Formula & Space group & System & Method & Remark & Result & experiment \\
\hline
alpha-PbO2-type TiO2 & - & (100) surface plane, 9.1-Å-thick slab & DFT (r2SCAN) & doubtful: it includes the strain energy of another functional's geometry & surface energy per unit area 1.54 J/m^2 & TiO2 (rutile, P42/mnm): mean surface energy = 2.2 J/m² (calorimetry) \\
NbSe2 & - & neutral Nb vacancy in a sheet, 36-atom cell, Nb-rich growth conditions & DFT (PBE) & doubtful: it includes the strain energy of another functional's geometry & formation energy 3.79 eV & - \\
SnPbTe2 & C2/m & - & DFT (PBE) & - & minimum atomic pair distance r_min 3.209 Å & - \\
NiO & Fm-3m & (110) surface plane, 8.7-Å-thick slab & MACE-MPA-0 (machine-learned potential) & not the ground state & surface energy per unit area 2.14 J/m^2 & - \\
MoMnO4 & P2/c & neutral Li at an interstitial site, pure-element reservoirs, 24-atom supercell & DFT (r2SCAN) & not the ground state & formation energy -1.67 eV & - \\
NbTa4C5 & R-3m & neutral C vacancy (site 3 of 3), pure-element reservoirs, 40-atom supercell & DFT (r2SCAN) & doubtful: it includes the strain energy of another functional's geometry & formation energy 0.65 eV & - \\
GaInSTe & - & sheet & rSCAN & - & theoretical Eg 1.90 eV & - \\
IrO2 & P42/mnm & - & DFT (r2SCAN) & - & DOS within ~0.4 eV of EF 0.489 states/eV per atom & - \\
Pb4SSeTe2 & P-1 & neutral S on the Se site, 32-atom host supercell & DFT (PBE) & - & theoretical widest DOS gap near the Fermi level EF 0.638 eV; theoretical E_gap (HOMO-LUMO) 0.638 eV & - \\
AlInSb2 & I-42d & (110) surface plane, 6.7-Å-thick slab & DFT (PBEsol) & - & electron affinity (EA) 4.68 eV & - \\
ZrGa2-type Al2Ti & - & (010) surface plane, 6.0-Å-thick slab & DFT (r2SCAN) & doubtful: it includes the strain energy of another functional's geometry & surface energy per unit area 1.71 J/m^2 & - \\
GeSb2Te4 & R-3m & (10-11) surface plane, 7.6-Å-thick slab & DFT (LDA) & - & surface energy per unit area 0.42 J/m^2 & - \\
Ba4Ti2PtO10 & Cmce & K substituting for Ba (9-fold site), 1 in 8 & DFT (r2SCAN) & - & maximum spin magnetic moment on a single atom 0.196 μB & - \\
SnAu2S3 & Cc & - & DFT (r2SCAN) & - & lattice constant a 7.430 Å; b lattice parameter 15.53 Å; unit-cell parameter c 6.328 Å & - \\
Mg4SSe3 & P-6m2 & (11-20) surface plane, 6.7-Å-thick slab & DFT (PBEsol) & - & theoretical Eg^dir 2.341 eV & - \\
Li2PtSb & F-43m & - & DFT (PBE) & - & mean atomic volume 16.0 A^3/atom & - \\